## Hf2SSe3 in P21/m, sheet, 1 layer
rVV10 results
electron affinity (EA): 5.06 eV